Computed values

time-dependent LDA run on PtW3 (space group P2_1/m, #11) finished: position of the main maximum of −Im(1/ε) in TD-DFT = 26.3 eV
time-dependent LDA run on SiS4 (space group I4_1/amd, #141) finished: position of the main maximum of −Im(1/ε) in TD-DFT = 19.7 eV
time-dependent r2SCAN run on MgS2 (space group Pnma, #62) finished: position of the main maximum of −Im(1/ε) in TD-DFT = 19.0 eV
time-dependent r2SCAN run on IrZrSi (space group Pnma, #62) finished: position of the main maximum of −Im(1/ε) in TD-DFT = 21.2 eV
time-dependent LDA run on IrCr6Si (space group Pm-3, #200) finished: position of the main maximum of −Im(1/ε) in TD-DFT = 23.4 eV
time-dependent LDA run on SrMg2Cl6 (space group P-31m) finished: position of the main maximum of −Im(1/ε) in TD-DFT = 20.3 eV
time-dependent LDA run on RhTcSi2 (space group P2_1, #4) finished: position of the main maximum of −Im(1/ε) in TD-DFT = 23.0 eV
time-dependent LDA run on magnesium dichloride (space group Pnma, #62) finished: position of the main maximum of −Im(1/ε) in TD-DFT = 20.2 eV
time-dependent LDA run on CsSi2P3 (space group P-4m2, #115) finished: position of the main maximum of −Im(1/ε) in TD-DFT = 19.3 eV
time-dependent r2SCAN run on RuOs3AlSi3 (space group R3) finished: position of the main maximum of −Im(1/ε) in TD-DFT = 24.3 eV
time-dependent r2SCAN run on CsCl-type ruthenium aluminide finished: position of the main maximum of −Im(1/ε) in TD-DFT = 23.7 eV
time-dependent r2SCAN run on MnP-type platinum silicide finished: position of the main maximum of −Im(1/ε) in TD-DFT = 22.7 eV